Calculated properties

chalcopyrite CuGaS<sub>2</sub>, Rh<sub>Cu</sub>, 1 out of 8 by r2SCAN meta-GGA → total magnetization of the cell 2 Bohr magnetons, largest single-site spin moment (m<sub>max</sub>) 1.159 Bohr magnetons
YMn2B2 (I4/mmm), (1 0 0)-oriented surface, slab thickness = 5.1 Å by DFT-LDA → work function φ 3.83 eV
Mg<sub>3</sub>Ga<sub>2</sub>GeO<sub>8</sub> (No. 8), neutral v<sub>O</sub> (site 1 of 8), 28-atom supercell, referenced to the pure elements by DFT-LDA (remark: doubtful: it includes the strain energy of another functional's geometry) → defect formation enthalpy ΔH<sub>f</sub> 4.95 eV
TiNiCo<sub>6</sub> (No. 225) by GGA-PBEsol → bulk modulus B 220 GPa
Sr<sub>2</sub>OBr<sub>2</sub> (No. 72) by r2SCAN meta-GGA → lattice parameter a 7.160 Å, lattice parameter b 12.12 Å, lattice constant c 6.342 Å
Hf5NbN6 (R32), neutral Hf-on-Nb antisite, 48-atom cell by r2SCAN+rVV10 → near-Fermi-level density of states (DOS, window half-width ≈ 0.4 eV) 0.262 states/eV per atom
TaSnS<sub>3</sub>Se (No. 156), neutral v<sub>S</sub> (site 2 of 3), 24-atom supercell, referenced to the pure elements by DFT-LDA (remark: doubtful: it includes the strain energy of another functional's geometry) → defect formation enthalpy ΔH<sub>f</sub> 1.87 eV
Zr<sub>3</sub>TiN (No. 166), Se<sub>N</sub>, 1 out of 7 by GAM → energy of substitution 3.11 eV
ordered In<sub>0.125</sub>Al<sub>0.875</sub>N (No. 6), As<sub>N</sub> (site 5 of 8), 1 out of 16 by PET-OMAD-S (machine-learned potential) → energy of substitution 5.39 eV
MoN (P63/mmc), As substituting for Mo (site 1 of 2), 1 in 16 by r2SCAN meta-GGA → near-Fermi-level density of states (DOS, window half-width ≈ 0.4 eV) 0.364 states/eV per atom
Y<sub>2</sub>Ir<sub>3</sub>Ga (No. 166), neutral Ga<sub>Ir</sub>, supercell of 24 atoms by r2SCAN+D3(BJ)-ATM (remark: doubtful: the average over energy may be far from the value at the Fermi level itself, and can even change the other way) → near-Fermi-level density of states (DOS, window half-width ≈ 0.4 eV) 0.523 states/eV per atom
CaAu2GaAl (I-4m2) by AM05 (remark: doubtful: it includes the strain energy of another functional's geometry) → heat of formation -0.55 eV/atom
ZnS<sub>2</sub>C<sub>2</sub>O<sub>6</sub>F<sub>6</sub> (No. 148), isolated sheet, 1L by rVV10 → ionization potential 7.79 eV
Ba<sub>2</sub>SrMg (No. 123), (110)-oriented surface, 15.3-Å-thick slab by r2SCAN+SOC → surface energy per unit area 0.38 J m-2
rhombohedral BiFeO<sub>3</sub>, Sb<sub>Fe</sub>, 1 out of 8 by N12 (remark: doubtful: the moment doesn't fit the electron count, so bands are partly filled on this k-mesh) → total magnetization of the cell 3.632 Bohr magnetons, largest single-site spin moment (m<sub>max</sub>) 3.533 Bohr magnetons
ScPd<sub>4</sub>CuGa<sub>2</sub> (No. 123), neutral Pd<sub>Sc</sub>, 32-atom supercell, referenced to the pure elements by PET-OMAD-S (machine-learned potential) (remark: doubtful: it relaxed to a cell whose proportions differ from the given one's by over 8%) → defect formation enthalpy ΔH<sub>f</sub> 1.16 eV
Zr<sub>4</sub>AsN<sub>2</sub>S (No. 187), (11-20)-oriented surface, 6.8-Å-thick slab by r2SCAN meta-GGA → work function φ 3.31 eV
Al<sub>3</sub>As<sub>2</sub>Sb (No. 31), Sn<sub>Al</sub> (next to 4 As), 1 out of 12 by GGA-PBEsol (remark: doubtful) → energy of substitution 1.37 eV
1T-TaS<sub>2</sub>, O<sub>S</sub>, x_O = 25% by r2SCAN+D3(BJ) → lattice parameter a 3.279 Å, lattice constant c 5.616 Å, mean dopant–neighbour distance over the 3 closest atoms 2.115 Å, atomic volume change ΔΩ/Ω<sub>0</sub> -9.761 %
ordered AlAs<sub>0.5</sub>Sb<sub>0.5</sub> (No. 156), (11-20)-oriented surface, 8.3-Å-thick slab by GGA-PBEsol → conduction band minimum below the vacuum level 3.94 eV
CaNb<sub>3</sub>O<sub>6</sub> (No. 71) by v2-sregTM → near-Fermi-level density of states (DOS, window half-width ≈ 0.4 eV) 0.371 states/eV per atom
Ti<sub>6</sub>VMoC<sub>4</sub> (No. 160), neutral Va<sub>C</sub> (next to 1 Mo, 4 Ti and 1 V), supercell of 24 atoms by r2SCAN+SOC → near-Fermi-level density of states (DOS, window half-width ≈ 0.4 eV) 0.730 states/eV per atom
WGeSi (No. 99), Al<sub>Si</sub> (next to 1 Ge, 4 Si and 5 W), 1 out of 16 by PET-OMat-S (machine-learned potential) → energy of substitution 0.16 eV
LaNb<sub>2</sub>O<sub>6</sub> (No. 12) by SevenNet-l3i5 (machine-learned potential) (remark: without LO-TO splitting) → highest Γ-point phonon frequency 752 1/cm
Rb<sub>2</sub>CdSbH (No. 11) by HSE06 hybrid DFT → lattice parameter a 7.599 Å, lattice parameter b 4.770 Å, lattice constant c 10.32 Å
KTlI<sub>2</sub> (No. 166), (11-20)-oriented surface, 12.3-Å-thick slab by DFT-LDA → ionization potential 5.16 eV
Sc6RuGa2 (P-62m), (10-10) surface, 13.2 Å film by r2SCAN meta-GGA → surface energy per unit area 1.35 J m-2
Hf<sub>5</sub>Co<sub>2</sub>Pt (No. 69) by r2SCAN meta-GGA → near-Fermi-level density of states (DOS, window half-width ≈ 0.4 eV) 0.973 states/eV per atom
K<sub>2</sub>HfH<sub>6</sub> (No. 189) by PET-OMAD-S (machine-learned potential) → C44 21.46 GPa, Poisson's ratio (Voigt–Reuss–Hill average) 0.198, longitudinal wave velocity of the polycrystalline aggregate 4.223 km/s, transverse sound velocity v<sub>t</sub> of the polycrystalline aggregate 2.592 km/s, elastic-constant Debye temperature T<sub>D</sub> 370.0 K
Nb5W4Mo (P4/mmm), (101) surface, 12.6 Å film by r2SCAN meta-GGA → work function φ 3.85 eV
Zr3Zn4In2 (C2/m), (001) surface, 14.7 Å film by r2SCAN meta-GGA → near-Fermi-level density of states (DOS, window half-width ≈ 0.2 eV) 0.426 states/eV per atom
rock-salt ScSe, (110)-oriented surface, 3.8-Å-thick slab by GGA-PBEsol → surface energy per unit area 0.91 J m-2